Simulation summary

* HfZrO4 (Pc), F on O's site, polar orthorhombic phase, Hf and Zr in alternate (001) planes, charge -1, on the O site with 2 Zr at 2.03 to 2.16 Å and 1 Hf at 2.13 Å: r²SCAN (remark: such values missed their lab check, which had only other elements) Hf 4f binding energy shift relative to defect-free bulk in the initial-state approximation (single atom 5.2 Å from the defect centre) -0.36 eV, Zr 3d binding energy shift relative to defect-free bulk in the initial-state approximation (single atom 5.3 Å from the defect centre) -0.40 eV
* the gas-phase dissociative electron attachment e⁻ + FeCp(NH2) → FeCp + NH2⁻: ωB97M-V//ωB97X-D3(BJ) (remark: not checked against measurements; a ground state's spin is unsure) thermochemical onset at 0 K 3.10 eV
* aqueous cleavage of the In-O bond of In(OH)2(H2O)-OZn(OH)(H2O)2 (a cluster model of an oxide of In, Ga, Zn or Sn, such as IGZO or ITO) by H3PO4, explicit solvation by 3 extra H2O, etchant conc. 1 M, alternate mechanism to the lowest found, via initial addition of the new ligand to the metal: ωB97M-V/C-PCM//B3LYP-D4 (remark: this method missed its lab check; the vibrations don't confirm a saddle; the metal has fewer neighbors than in many solids, so may react far more easily than its film; the metal may hold too few waters; ωB97M-V's barriers on metals are below measured ones; forms with a further bridge, which can be much lower, were left out) Δ‡G at 25 °C (greatest increase from the reactants or any preceding local minimum) 39.0 kJ/mol
* cleavage of the Ge(OH)₂–F bond in gas-phase GeF(OH)₂: r2SCAN-D4//ωB97X-D3(BJ) (remark: not checked against measurements) BDE at 0 K 3.30 eV
* Mo(110) surface carrying 7.2 adsorbed bromine atoms per nm², with no termination before adsorption, reaction 1/2 Br2(g) → Br(surface), periodic surface cell, 0.84 nm² in area: RPBE//r2SCAN+rVV10 (remark: r2SCAN+rVV10 missed its lab check) mean reaction energy between zero coverage and this coverage -2.07 eV, mean energy of reaction for raising the coverage from 4.8 per nm² to this value -1.59 eV
* the gas-phase dissociation RhH2F → RhHF + H: B2GP-PLYP-D3(BJ)//ωB97X-D3(BJ) (remark: not checked against measurements; a species has a lower, rearranged form) BDE at 0 K 2.72 eV
* polar o-Hf₀.₅Zr₀.₅O₂ with 6.25% of the cations replaced by Y and 1.56% of the O sites left vacant as compensation, epitaxially strained to the (111) plane of the polar phase at +2% biaxial strain, in its own lowest-energy orientation, single Hf₁₅Zr₁₅Y₂O₆₃ SQS: r2SCAN+rVV10 (remark: not checked against measurements) pseudocubic short-axis length 5.099 angstrom, intermediate pseudocubic lattice constant 5.125 angstrom, longest pseudocubic lattice constant 5.302 angstrom
* TaH₂Cl + Cl⁻ channel of DEA to gaseous TaH₂Cl₂: ωB97M-V//ωB97X-D3(BJ) (remark: not checked against measurements) thermochemical onset at 0 K 1.45 eV
* amorphous Al2O3 with 7.2 OH per nm², WF6 adsorbed on a full inhibitor layer of bis(dimethylamino)dimethylsilane (bound by SiMe2(NMe2)2 + H* → SiC4H12N* + C2H7N; 1.8 per nm²), 1.11 nm² cell: HSE06-D3(BJ)//r2SCAN+rVV10 (remark: not checked against measurements; one patch of a glass that a learned potential made; the slab has a lower form) molecular ΔE_ads (negative for binding) -0.40 eV
* the gas-phase reaction Al(Me-amd)Cl2 → Al(CH3)Cl2 + CH3NCNCH3, Me-amd: N,N'-dimethylacetamidinate: ωB97M(2)//PBE0-D3(BJ) (remark: the same calculation in ωB97M-V missed its lab check on main-group barriers; the saddle lies below the separated products; a bond opens before this saddle, over an unknown barrier) ΔH‡_298 (single step) 257.4 kJ/mol
* tetragonal HfO₂:In,Nb (P42/nmc, 3.12% In and 3.12% Nb relative to all cations), unstressed, disorder represented by a single Hf₃₀InNbO₆₄ quasirandom cell: r²SCAN (remark: not checked against measurements; the tetragonal cell is distorted, and is tetragonal only on average) direction-averaged optical permittivity 4.75
* Sc substituting for Al paired with an N vacancy at the 180° domain wall on (213̄0) in wurtzite AlN, kinked IDB*, kink spacing 2½ cells, migrating by kink motion, charge state +1, defect at fractional coordinates (0.333, 0.667, 0) and (0.667, 0.333, 0) of the nonpolar parent cell, one defect per 82 Å² of wall: HSE06 on r2SCAN+rVV10 geometries (remark: not checked against measurements; uncorrected for its images' field, which can attract the wall) Ea for the wall step through the defect, easier direction 0.185 eV, energy barrier for the domain wall to step through the defect in the harder direction 0.188 eV, overall energy barrier for the domain wall to pass the defect, easier direction 1.386 eV, ΔE_barrier for the DW to pass the defect, overall, harder direction 1.404 eV